First-principles data

With PET-OMat-S (machine-learned potential), we obtain for monoclinic Ba2CaSnTe4 (space group P2/m) a formation energy of -1.4 eV/atom. With PBEsol, we obtain for tetragonal O6RuTaV (space group P42nm) a formation energy of -2.2 eV/atom. Calculations on tetragonal CaPtZn2 (space group P4/mmm) with optPBE-vdW yield a formation energy of -0.4 eV/atom. Calculations on Cd2Sn2AsP3 (space group C2) with r²SCAN yield a formation energy of -0.2 eV/atom. Calculations on orthorhombic Al5AsPSb3 (space group Imm2) with SevenNet-l3i5+D3(BJ) (machine-learned potential) yield a formation energy of -0.2 eV/atom. Calculations on HfV2MoO6 (space group R3) with r2SCAN+D3(BJ) (remark: doubtful: it includes the strain energy of another functional's geometry) yield a formation energy of -2.7 eV/atom. Calculations on rhombohedral BrF2Li (space group R-3m) with PET-MAD-S 1.6 (machine-learned potential) yield a formation energy of -1.8 eV/atom. Calculations on orthorhombic CdO3Zn2 (space group Cmc21) with PBEsol yield a formation energy of -1.3 eV/atom. Calculations on cubic ordered Mg1.75Zn0.25Ge (space group P-43m) with SCAN yield a formation energy of -0.3 eV/atom. With LDA, we obtain for trigonal CoGe2Hf2Pt (space group P3m1) a formation energy of -0.8 eV/atom. With PET-MAD-S 1.6 (machine-learned potential), we obtain for rhombohedral AsGa5P2Sb2 (space group R3m) a formation energy of -0.3 eV/atom. Calculations on Ga5N2Sb3 (space group R3m) with PBEsol yield a formation energy of 0.2 eV/atom. With PBEsol, we obtain for Ba2In2O5 (space group Ima2) a formation energy of -2.1 eV/atom. With HSE06, we obtain for cubic AgCa3Sr (space group Pm-3m) (remark: doubtful: it includes the strain energy of another functional's geometry) a formation energy of 0.0 eV/atom. With r²SCAN, we obtain for hexagonal AlAuZr (space group P63mc) a formation energy of -0.7 eV/atom. With r²SCAN, we obtain for orthorhombic AlLa3Sn2Y3Zn3 (space group Imm2) a formation energy of -0.5 eV/atom. With MACE-MPA-0 (machine-learned potential), we obtain for monoclinic Cd3Hf2In6La (space group C2/m) a formation energy of -0.2 eV/atom. Calculations on orthorhombic CsLi2O4RbZn2 (space group C222) with PBEsol yield a formation energy of -1.6 eV/atom. Calculations on orthorhombic AlNbO6Sn2 (space group Pmm2) with r2SCAN+rVV10 yield a formation energy of -2.3 eV/atom. With LDA, we obtain for tetragonal GaTi (space group P4/mmm) (remark: doubtful: it includes the strain energy of another functional's geometry) a formation energy of -0.1 eV/atom. Calculations on MnCoNi10 (space group C2/m) with r²SCAN yield a formation energy of -0.1 eV/atom. With PET-OMAD-S (machine-learned potential), we obtain for Ca2Rh3P (space group R-3m) a formation energy of -0.7 eV/atom. Calculations on monoclinic TaTiW2 (space group Pm) with optB86b-vdW yield a formation energy of 0.0 eV/atom. With PET-OMAD-S (machine-learned potential), we obtain for TaVSn2 (space group I4mm) a formation energy of 0.0 eV/atom. With PET-OMAD-S (machine-learned potential), we obtain for Ge2SnTeS3 (space group Cm) a formation energy of -0.2 eV/atom. Calculations on tetragonal Ag5CaSi (space group P4/mmm) with HSE06 (remark: doubtful: it includes the strain energy of another functional's geometry) yield a formation energy of 0.1 eV/atom. With HSE06, we obtain for orthorhombic CrNb3V2 (space group Cmmm) a formation energy of 0.2 eV/atom. Calculations on orthorhombic B2NbSc (space group Amm2) with SevenNet-l3i5 (machine-learned potential) yield a formation energy of -0.6 eV/atom. Calculations on LaYAgMg (space group P4mm) with HSE06 (remark: doubtful: it includes the strain energy of another functional's geometry) yield a formation energy of -0.2 eV/atom. Calculations on tetragonal Au4CsP2Rb (space group I-4m2) with LDA yield a formation energy of -0.4 eV/atom. Calculations on CuAlO2 (space group R-3m) with r²SCAN yield a formation energy of -2.1 eV/atom. Calculations on cubic Cl6Cs2IrRb (space group Fm-3m) with MACE-MPA-0 (machine-learned potential) yield a formation energy of -1.5 eV/atom.